Compound & Space group & Functional & Remark & Result \\
\hline
cattiite (Mg$_3$(PO$_4$)$_2$·22H$_2$O) & - & r²SCAN+rVV10 & - & mean net atomic charge of Mg from Bader analysis 1.78 e; mean net atomic charge of H from Bader analysis 0.64 e; mean net atomic charge of P from Bader analysis 3.86 e; mean net atomic charge of O from Bader analysis -1.37 e \\
tetragonal Y$_2$Cu$_4$Ga$_3$Al & #115 & r²SCAN & metallic, and in good metals electrons carry most of the heat & Pugh's ratio B/G 2.47; speed of longitudinal sound waves 4.95 km s⁻¹; transverse elastic wave velocity v$_t$ 2.54 km s⁻¹; average elastic wave velocity v$_m$ 2.84 km s⁻¹; Debye temp. 330 K; lower limit of lattice thermal conductivity 0.85 W/(m K) \\
monoclinic Y$_3$PtGe$_3$ & #12 & r²SCAN & - & calculated E$_g$ 0.00 eV \\
orthorhombic Hf$_2$TaNbGe$_2$ & #71 & r²SCAN & - & real part of the dielectric function at 633 nm 3.2; imaginary part of the dielectric function at 633 nm 21 \\
tetragonal BST50 & #123 & r²SCAN shifted to the HSE06 gap & - & direct optical absorption onset E$_{onset}$ at 1 μm⁻¹ 3.56 eV; calculated onset–gap separation (E$_{onset}$ − E$_{gap}$) 0.28 eV; direct optical absorption onset E$_{onset}$ at 10 μm⁻¹ 3.94 eV; direct absorption coefficient at 589 nm 0.00 per μm; ideal solar cell efficiency η (thickness L = 0.5 μm, direct absorption) 1.0 % \\
tetragonal SmCuSb$_2$ & #129 & r²SCAN & - & absorption cross section per unit volume of a small sphere in water from 400 to 700 nm 13 μm²/μm³; absorption cross section per unit volume of a small sphere in water from 700 to 1350 nm 6.1 μm²/μm³ \\
monoclinic Zr$_3$Ni$_2$Rh$_2$As$_4$ & #6 & r²SCAN & - & DOS at the Fermi level 0.73 per eV per atom \\
triclinic C$_8$H$_{10}$Cd$_2$N$_4$O$_{10}$S & #2 & r²SCAN+rVV10 & - & electron occupation of the 4d subshell per cadmium atom 10; mean energy of the filled cadmium 4d states measured from the valence band edge -5.99 eV; electron occupation of the 2p subshell per carbon atom 2.4; mean energy of the filled carbon 2p states measured from the valence band edge -5.10 eV; electron occupation of the 2p subshell per oxygen atom 4.9; mean energy of the filled oxygen 2p states measured from the valence band edge -3.26 eV \\
orthorhombic Pb$_2$GaSbS$_5$ & #36 & r²SCAN & - & electron occupation of the 6s subshell per lead atom 1.9; mean energy of the filled lead 6s states measured from the valence band edge -6.98 eV; electron occupation of the 6p subshell per lead atom 1.5; electron occupation of the 4s subshell per gallium atom 1.0; mean energy of the filled gallium 4s states measured from the valence band edge -7.66 eV; electron occupation of the 4p subshell per gallium atom 1.7 \\
trigonal K$_3$Cu$_2$HgF$_9$ & #164 & r²SCAN & - & Cu-site μ$_{spin}$ magnitude (incl. SOC) 0.76 μB; net spin magnetic moment including spin–orbit interaction 1.99 μB per formula unit \\
cubic CeIrSi & #198 & r²SCAN & - & ε$_2$^inter(3 eV) 14; ε$_2$^inter(5 eV) 7.7 \\
antiperovskite TlTi$_3$N & - & r²SCAN & - & density of states at the Fermi energy including spin-orbit interaction 0.45 per eV per atom \\